Computed values

wurtzite Al0.67Sc0.33N(0001) capacitor with short-circuited Pt(111) electrodes, 8 cation planes thick, ordered alloy with zigzag chains of the rarer cation, fcc Pt strained to fit the film, abrupt single-domain model, polarized from bottom to top, with one added H atom in the top electrode, one per 55 Å², neutral cell | r²SCAN+rVV10 (remark: not checked against measurements) | hydrogen insertion energy referenced to H2 at 0 K, uncorrected 0.10 eV | number of electrons accepted from the defect by the atoms of the bottom electrode itself, from Bader charge analysis 0.00 | ΔNe (Bader, defect to top electrode's own atoms) 0.03 | Bader charge of the added H -0.02 e | depth of the added H past the electrode's first metal plane 1.35 Å